{"compound": "tetragonal Gd₂BiO₂", "space_group": "I4/mmm, tetragonal", "method": "MACE-MPA-0 (machine-learned potential)", "remark": "without LO-TO splitting", "ω_max(Γ) [cm-1]": 498}
{"compound": "SnGe2Pb2", "space_group": "Imm2", "method": "DFT (PBEsol)", "remark": "without LO-TO splitting", "ω_max(Γ) [cm-1]": 223}
{"compound": "hexagonal RbCdP", "space_group": "P6₃/mmc, hexagonal", "method": "PBEsol+D3(BJ)", "remark": "without LO-TO splitting", "ω_max(Γ) [cm-1]": 290}
{"compound": "trigonal CaBiAsO₆", "space_group": "P312, trigonal", "system": "(11-20) plane strained biaxially by +1%, remaining dimensions unchanged", "method": "DFT (PBEsol)", "remark": "without LO-TO splitting", "ω_max(Γ) [cm-1]": 629}
{"compound": "tetragonal In₃CuCl₄", "space_group": "I-42m, tetragonal", "method": "PET-OMat-S (machine-learned potential)", "remark": "without LO-TO splitting", "ω_max(Γ) [cm-1]": 211}
{"compound": "Mn2Nb5", "space_group": "R-3m", "method": "SevenNet-l3i5 (machine-learned potential)", "remark": "without LO-TO splitting", "ω_max(Γ) [cm-1]": 242}
{"compound": "monoclinic Sr₉Te₂Se", "space_group": "C2/m, monoclinic", "method": "MACE-MPA-0 (machine-learned potential)", "remark": "without LO-TO splitting", "ω_max(Γ) [cm-1]": 112}
{"compound": "tetragonal MgBeGeSiAs₄", "space_group": "I-4, tetragonal", "method": "DFT (PBEsol)", "remark": "without LO-TO splitting", "ω_max(Γ) [cm-1]": 477}
{"compound": "tetragonal Rb₃TlCl₄", "space_group": "I4/mmm, tetragonal", "system": "(100) in-plane biaxial strain of +3%", "method": "DFT (PBEsol)", "remark": "without LO-TO splitting", "ω_max(Γ) [cm-1]": 137}
{"compound": "rhombohedral In₄GaAs₃Sb₂", "space_group": "R3m, rhombohedral", "system": "at 6 GPa", "method": "N12", "remark": "without LO-TO splitting", "ω_max(Γ) [cm-1]": 243}
{"compound": "Cu3Au-type MnPt₃", "method": "MACE-MPA-0 (machine-learned potential)", "remark": "without LO-TO splitting", "ω_max(Γ) [cm-1]": 188}
{"compound": "SrPb2O2Br2", "space_group": "C2/m", "system": "on the lattice of SrPb2O2Cl2", "method": "r²SCAN+rVV10", "remark": "without LO-TO splitting", "ω_max(Γ) [cm-1]": 426}